gas-phase dissociative electron attachment e⁻ + Rh(acac)(C2H4) → Rh(acac)⁻ + C2H4, acac: acetylacetonato by r²SCAN-D4//ωB97X-D3(BJ) (remark: not checked against measurements; a ground state's spin is unsure) => thermodynamic threshold (T = 0 K) 1.38 eV
amorphous InGaZnO_x (In/Ga/Zn molar ratio 1/2/1), O atom (bonded to 1 In, 1 Ga and 2 Zn; 3.37 Å from the defect) at an O vacancy (charge 0; the missing O was bonded to 2 Ga and 1 Zn; nearest metals Ga at 1.5 Å, Ga at 1.6 Å, Zn at 2.1 Å, Zn at 3.4 Å and Ga at 3.5 Å) by LAK on r²SCAN geometries (remark: such values missed their lab check; a learned potential made the glass; the sign means little, as η is near 1) => ¹⁷O quadrupolar coupling constant C_Q -1.98 MHz
gaseous TaCl5(NMe3), name: pentachloro(trimethylamine)tantalum by ωB97X-D3(BJ) => maximum Cl-Ta-N angle 175 °
O-Mo(NMe2)3* on amorphous SiO₂ (4.1 OH nm⁻²) formed from Mo(NMe2)4 and O-H* by HNMe2 elimination, reaction Mo(NMe2)3* + H2 → MoH(NMe2)2* + HNMe2, 1.45 nm² slab cell, gas phase at 10 Pa by transition-state theory on HSE06-D3(BJ)//r²SCAN+rVV10 (remark: not checked against measurements; a structure isn't fully relaxed; one patch of a glass that a learned potential made; the slab has a lower form) => decadic logarithm of the reverse reaction rate constant, k in s⁻¹, at 250 °C 8.7, lg of the reactive collision probability at the surface at 250 °C -11.6
OH-functionalized 4H-SiC(0001) with one group on each top-layer Si atom, (dimethylamino)trimethylsilane adsorbed, simulation cell cross-section 0.98 nm² by transition-state theory on HSE06-D3(BJ)//r²SCAN+rVV10 (remark: not checked against measurements; on the hexagonally stacked one of this polytype's two terraces) => activation energy for molecular desorption from the Arrhenius equation at 250 °C 0.52 eV, lg(k_des/s⁻¹), molecular desorption, T = 150 °C 11.6, lg(k_des/s⁻¹), molecular desorption, T = 250 °C 12.8
tungsten (W) (Im3̄m), substitutional Ni (W site) at the 1/2⟨111⟩ dislocation of edge character, dislocation with b = 1/2⟨111⟩ lying along ⟨112⟩ in the (110) slip plane, defect–image distance 7.7 Å along the line by RPBE on PBEsol geometries (remark: the same calculation in r2SCAN missed its lab check) => defect–dislocation interaction energy, with attraction counted as positive 1.68 eV
pristine Mo(110), reaction Hf(MeCp)2Me(OMe) → Hf(MeCp)2Me* + OMe* (Hf(MeCp)2Me(OMe) = methoxo(methyl)bis(methylcyclopentadienyl)hafnium), simulation cell cross-section 1.12 nm² by rev-vdW-DF2//r²SCAN+rVV10 (remark: not checked against measurements; other bonds change too) => ΔE_r for forming the adsorbed products from the non-interacting reactants, with the surface annealed -2.61 eV
beta-Si₃N₄ (0001) with 6.0 OH and 6.0 NH groups per nm², reaction O-H* + HfCp2Me2 → O-Hf(C5H5)Me2* + CpH (HfCp2Me2 = bis(cyclopentadienyl)dimethylhafnium), 1.50 nm² slab cell, gas phase at 10 Pa by transition-state theory on HSE06-D3(BJ)//r²SCAN+rVV10 (remark: r2SCAN+rVV10 missed its lab check on sticking probabilities; the slab has a lower form; with estimated vibrations) => log10(r_net / s⁻¹) per site at 150 °C, competing reactions neglected -14.3, log10(r_net / s⁻¹) per site at 250 °C, competing reactions neglected -11.9, log10(r_net / s⁻¹) per site at 350 °C, competing reactions neglected -10.3, log10(r_net / s⁻¹) per site at 450 °C, competing reactions neglected -9.1
V_O–2H complex near the interface of a-Al₂O₃ on a-InGaZn₄O₇, z = 6.4 Å into amorphous InGaZn₄O₇, with z = 0 at interface 1 by DFT (r2SCAN) (remark: one site in one model; the glass itself may hold the carrier; the passivant doesn't stay bonded at the defect; a nearby site is lower; a lower state of another sort isn't counted; includes a wider rearrangement of the stack; the same calculation in HSE06 missed its lab check) => (+4/+2) charge transition level above the VBM of amorphous InGaZn₄O₇ 1.09 eV
amorphous WO₃ slab with a surface OH density of 4.1 per nm², modeling the native oxide on tungsten, reaction O-H* + Ru(PhEt)(Et-chd) → O-Ru(Et-chd)(PhEt·H)* (Ru(PhEt)(Et-chd) = (1-ethyl-1,4-cyclohexadiene)(ethylbenzene)ruthenium), simulation cell cross-section 1.46 nm² by HSE06-D3(BJ)//r²SCAN+rVV10 (remark: not checked against measurements; its electronic state is in doubt; one patch of a glass that a learned potential made; the path runs on past a lower product) => reaction energy with the products still adsorbed, referenced to the separated reactants -1.32 eV
a single Zn adatom on bare monoclinic ZrO2(-111) by r²SCAN+rVV10 (remark: this method missed its lab check on metal adatoms) => energy change on adsorbing an isolated atom on the surface (negative if bound) -0.495 eV
gas-phase dissociation BCl3(NHMe2)⁻ (in loosely held pieces) → BCl2(NHMe2) + Cl⁻ by ωB97M-V//ωB97X-D3(BJ) (remark: not checked against measurements; the ion is at best metastable; a dipole-bound anion wouldn't show in this basis) => dissociation energy (T = 0 K) 0.88 eV
non-crystalline Ga-Zn oxide of metal composition Ga:Zn = 1:1, Ga atom (neighbours O at 1.83, 1.86, 1.88 and 1.92 Å; nearest metal Ga at 2.75 Å; 1.89 Å from the defect) at an O vacancy (charge +1; the missing O was bonded to 2 Ga and 1 Zn; nearest metals Ga at 1.7 Å, Ga at 1.9 Å, Zn at 2.6 Å, Zn at 2.8 Å and Ga at 3.3 Å) by HSE06 on r²SCAN geometries (remark: a learned potential made the glass; it may ionize in a larger cell; this form is never the stable one in HSE06) => s-orbital spin population in the atom's PAW sphere 0.011 electrons, p contribution to the atom's net spin in its projector augmented-wave (PAW) sphere 0.010 electrons, n_d↑ − n_d↓ in the atom's PAW sphere 0.007 electrons
W(CO)₆ adsorbed on hydroxylated monoclinic HfO₂(1̄11) with 2.3 × 10¹⁴ terminal and 2.3 × 10¹⁴ bridging OH per cm², adsorbed without dissociation, 0.76/nm² by r²SCAN+rVV10 (remark: a bond of the surface opens) => min. d(O–Hf), adsorbate O to surface Hf 2.22 Å, min. d(C–O), adsorbate C to surface O 1.32 Å, shortest hydrogen bond donated by surface O-H groups, H···O distance 2.07 Å, largest change in tungsten-carbon bond length on adsorption 0.163 Å, largest change in carbon-oxygen bond length on adsorption 0.137 Å
HCN adsorbed on the Ru(101̄5) surface by optB88-vdW//rev-vdW-DF2 (remark: the same calculation in rev-vdW-DF2 missed its lab check) => energy of adsorption (negative = exothermic) -2.50 eV, formation energy relative to CH₄(g), NH₃(g) and H₂(g) 0.59 eV
first intermediate in the aqueous cleavage of the Si-O bond of SiF3-OSi(OH)2F (a cluster model of SiO2) by acid hydrolysis with H3O⁺, 3 further explicit waters, etchant at 1 mol/L, associative path; at this point: adduct by ωB97M-V/SMD//B3LYP-D4 => WBI of the Si–O bond to the leaving group 0.67, partial charge on the central Si from IAO population analysis 2.06 e, leaving-oxygen IAO charge -1.03 e
phosphosilicate glass with one P to eight Si (modelled as Si32P4O74), one triplet O2 molecule, at one cell's lowest site, centred 2.97 Å from the nearest atom of the undisturbed glass, closest contact O to O 2.89 Å by PBE0-D3(BJ) on r²SCAN+rVV10 geometries (remark: not checked against measurements; the glass is a bond-switching model; the search can miss sites where the gas takes an electron or reacts) => solution energy E_sol (gas-phase reference, negative = bound) -0.18 eV
the gas-phase dissociation Cu(acac)2⁺ → Cu(acac) + acac⁺ (rearranged), acac: acetylacetonato by ωB97M-V//ωB97X-D3(BJ) (remark: not checked against measurements; a ground state's spin is unsure) => dissociation energy (T = 0 K) 3.46 eV
amorphous InGaZnO_x (In/Ga/Zn molar ratio 2/1/2), O atom (bonded to 1 In, 1 Ga and 2 Zn; 3.21 Å from the defect) at interstitial H (charge -1; as H on metal; nearest metals Zn at 1.6 Å, Zn at 1.7 Å, Ga at 2.8 Å, Zn at 3.3 Å and Ga at 3.3 Å) by LAK on r²SCAN geometries (remark: such values missed their lab check; a learned potential made the glass; usually not the lowest form at this charge) => ¹⁷O quadrupolar coupling constant C_Q 2.28 MHz
dissociative electron ionisation of an isolated AsF₂ molecule into AsF⁺, atomic fluorine and 2 outgoing electrons by PBE0-D3(BJ)//ωB97X-D3(BJ) (remark: not checked against measurements) => thermodynamic threshold (T = 0 K) 13.88 eV
reaction Ni(CH2CHCH2)2(g) → Ni(s) + CH3CHCH2(g) + CH2CCH2(g) by r²SCAN+rVV10//rev-vdW-DF2 (remark: this method missed its lab check, putting depositions too far uphill) => ZPE-uncorrected reaction energy (electronic energies only) 0.30 eV, Δ_rG at 200 °C, p_i = 1 bar for every gas -0.61 eV, Δ_rG at 300 °C, p_i = 1 bar for every gas -0.79 eV, Δ_rG at 400 °C, p_i = 1 bar for every gas -0.96 eV
α-Al2O3 (R-3c), Mg on Al's site, charge -1 by hybrid DFT (HSE06) => on-site force constant of Mg along the softest direction 14.1 eV/Å², Mg self-force constant in the principal direction of intermediate stiffness 18.0 eV/Å², on-site spring constant k_max of magnesium in the direction of greatest stiffness 18.0 eV/Å²
P21/c ZrO₂ with 25% of the cations replaced by Sn, zero stress, one Zr₂₄Sn₈O₆₄ special quasirandom structure (SQS) by r²SCAN+rVV10 (remark: not checked against measurements) => energy relative to the polar o-phase (Pca2_1) -26.7 meV per formula unit
atomic H adlayer on the Si/Ti-terminated C54-TiSi₂(131) surface (a < b < c), cell cross-section 1.11 nm^2 by harmonic free energies on rev-vdW-DF2 (remark: not checked against measurements; rough, and ignores reactions) => θ_eq at 200 °C and 10 Pa H₂ 0.0 per nm², θ_eq at 300 °C and 10 Pa H₂ 0.0 per nm², θ_eq at 400 °C and 10 Pa H₂ 0.0 per nm²
Mo((CH3)3CNH2)((CH3)3CN)(NH2) adsorbed on Mo/N-terminated β-Mo2N(001) by optB88-vdW//rev-vdW-DF2 (remark: the same calculation in rev-vdW-DF2 missed its lab check) => ΔE_form (ref. Mo(s), CH₄(g), NH₃(g), H₂(g)) 2.11 eV
gas-phase dissociative ionization e⁻ + CuMe2 → CuMe + CH3⁺ + 2 e⁻ by B2GP-PLYP-D3(BJ)//ωB97X-D3(BJ) (remark: not checked against measurements; the double hybrid and the other functionals disagree) => thermodynamic threshold (T = 0 K) 10.18 eV
Si(100)-(2×1) slab fully H-capped at the dimers, one H per dimer atom, etch step (*O)2(*SiH)SiF + HF(g) + H2O(g) → (*O)2SiF2 + *SiH2 + H2O(g) (HF breaking the Si-Si dimer bond, with H2O as the proton's relay; O inserted in two of its back bonds), 1.18 nm^2 surface supercell by transition-state theory on ωB97M-V//r²SCAN+rVV10 (remark: r2SCAN+rVV10 missed its lab check on barriers) => log10 of the kinetic constant in s⁻¹ for the adsorbed molecule passing over the barrier at 25 °C -11.7, log10 of the kinetic constant in s⁻¹ for the adsorbed molecule passing over the barrier at 250 °C -2.2, log10 of the kinetic constant in s⁻¹ for the adsorbed molecule passing over the barrier at 600 °C 2.8
single W atom on a free-standing 1H-MoS₂ sheet one layer thick, with one S vacancy on its upper face, stretched 2% biaxially by RPBE on r²SCAN+rVV10 geometries (remark: not checked against measurements) => activation energy for passing through the sheet from above, starting from the landing site 2.47 eV, activation energy for passing through the sheet from below, starting from the landing site 2.22 eV, cross-layer diffusion barrier from the global-minimum site 2.47 eV
amorphous InGaZnO_x (In/Ga/Zn molar ratio 2/2/1), O atom (of a hydroxyl; neighbours Ga at 1.88 Å (which has 4 O), Ga at 1.96 Å (4 O); H at 0.991 Å; 0.99 Å from the defect) at interstitial H (charge +1; as a hydroxyl; nearest metals Ga at 2.4 Å, Ga at 2.4 Å, In at 2.9 Å, In at 3.1 Å and Ga at 3.1 Å) by LAK ΔSCF on r²SCAN geometries (remark: a learned potential made the glass; without the cell's charged background, about 0.2 eV higher per unit of positive charge) => oxygen 1s core-level binding energy minus its mean value in the film without defects 1.81 eV
polar orthorhombic ZrO₂ (space group 29) with a cation-site Ce fraction of 6.25%, (111)-oriented film at -1% biaxial strain, single Zr₃₀Ce₂O₆₄ special quasirandom structure, lowest unconstrained polarization-switching path found for 32 formula units by HSE06 on r²SCAN+rVV10 geometries (remark: not checked against measurements) => ferroelectric switching barrier 26.3 meV per formula unit
hafnon (hafnium silicate), Al_Si-Hᵢ associate, charge 0, C1 symmetry, local vibrational mode: the highest of 4, mainly a stretch of O-H by DFT (r2SCAN) (remark: rough, as the stretch pulls hard on its neighbours) => H→D isotope shift of the defect's harmonic vibrational frequency -921.7 cm-1, harmonic isotopic frequency ratio ω_H/ω_D (D substituted for the H atom of the defect) 1.374, harmonic wavenumber shift Δν for ¹⁸O-for-¹⁶O substitution at one oxygen atom 0.98 Å from the defect's hydrogen -10.8 cm-1
titanium trialuminide (Al₃Ti) (I4/mmm), free-standing (001) slab, 0.64 nm thick,, D022 structure, 3 atomic layers, both faces Al-terminated, 300 K, current along [010] by PBEsol on rescaled r²SCAN geometries (remark: not checked against measurements) => width-normalised Sharvin conductance G_Sh/W 5.00 G₀/nm, ballistic electrical conductance divided by cross-section area 0.604 ×10¹⁵ S/m², conductance per unit cross section relative to bulk in the ballistic limit 1.10, conductivity ratio σ/σ_bulk assuming equal, constant relaxation times 1.02